| crystal | space group | theory | calculated band gap [eV] |
|---|---|---|---|
| Ba24Zr5RuO36 | P-3 | DFT-HSE06 | 2.19 |